Computed values

* Ca5Ag [C2/m]: vdW-DF3-opt2 formation enthalpy -0.09 eV/atom
* HfZrCu3 [Cmcm]: PET-MAD-S 1.6 (machine-learned potential) formation enthalpy -0.14 eV/atom
* Y2HfP3 [I4/mmm]: r2SCAN+SOC (remark: doubtful: it includes the strain energy of another functional's geometry) formation enthalpy -1.68 eV/atom
* Pt2CuGa [I4/mmm]: r2SCAN+SOC formation enthalpy -0.49 eV/atom
* Hf2Zr3N4 [P-3m1]: LDA (remark: doubtful: it includes the strain energy of another functional's geometry) formation enthalpy -2.14 eV/atom
* Sc8Cd3Ag [C2/m]: PBEsol formation enthalpy -0.17 eV/atom
* LaScO3 [P21/m]: SevenNet-l3i5+D3(BJ) (machine-learned potential) formation enthalpy -3.53 eV/atom
* Au5Sn4 [I4/m]: BEEF-vdW (remark: doubtful: it includes the strain energy of another functional's geometry) formation enthalpy 0.02 eV/atom
* Ir3Rh3Pt2Al8 [Fmm2]: PET-OMat-S (machine-learned potential) formation enthalpy -0.98 eV/atom
* IrRh2 [I41/amd]: optB88-vdW (remark: doubtful: it includes the strain energy of another functional's geometry) formation enthalpy 0.00 eV/atom
* Hf3ZrC2N2 [C2/m]: r2SCAN formation enthalpy -1.58 eV/atom
* MnAu2Ga [Fm-3m]: r2SCAN formation enthalpy -0.23 eV/atom
* CaAu2AgAl2 [P-3m1]: SevenNet-0 (machine-learned potential) formation enthalpy -0.55 eV/atom
* Au2PdSn [I-4m2]: OFR2 (remark: doubtful: it includes the strain energy of another functional's geometry) formation enthalpy -0.17 eV/atom
* CsSe3 [P-1]: PBEsol formation enthalpy -0.53 eV/atom
* SrSn2Te3 [C2/m]: PBEsol (remark: doubtful: it relaxed to a cell whose proportions differ from the given one's by over 8%) formation enthalpy -0.74 eV/atom